Mg5Zn3In3 in P1 was studied in r2SCAN, where its formation energy equals -0.05 eV per atom.